* CoFe3W2 (P63/mmc): r2SCAN permittivity at 633 nm (ε1) 4.4, permittivity at 633 nm (ε2) 33
* Cr2AgTe4 (Fd-3m): r2SCAN+rVV10 permittivity at 633 nm (ε1) 6.8, permittivity at 633 nm (ε2) 7.9
* GaMoRh2 (P4/mmm): r2SCAN permittivity at 633 nm (ε1) 3.8, permittivity at 633 nm (ε2) 34
* Zn6CuZr2 (P-3m1): r2SCAN permittivity at 633 nm (ε1) -4.7, permittivity at 633 nm (ε2) 15
* Hf4C2Bi (R-3m): r2SCAN permittivity at 633 nm (ε1) -4.8, permittivity at 633 nm (ε2) 13
* CaZnGa6 (P4/mmm): r2SCAN permittivity at 633 nm (ε1) -4.9, permittivity at 633 nm (ε2) 27
* Pd5Se2 (C2/c): r2SCAN permittivity at 633 nm (ε1) -3.2, permittivity at 633 nm (ε2) 14
* YPt4Ag (F-43m): r2SCAN permittivity at 633 nm (ε1) -2.4, permittivity at 633 nm (ε2) 19